amorphous mixed oxide of indium, gallium and zinc in the atomic proportions 1:3:6, Ga atom (with a share of the trapped electrons; neighbours O at 1.79, 1.85, 1.87 and 1.93 Å; nearest metal In at 3.05 Å; 2.28 Å from the defect) at an O vacancy (charge 0; the missing O was bonded to 2 In, 1 Ga and 1 Zn; nearest metals Zn at 1.8 Å, In at 1.8 Å, Ga at 2.3 Å, In at 2.6 Å and Zn at 3.3 Å)
functional: HSE06 ΔSCF on r2SCAN geometries
remark: not checked against measurements; a learned potential made the glass; it may ionize in a larger cell
ΔEB(Ga 2p) with respect to the pristine-film Ga average: -0.22 eV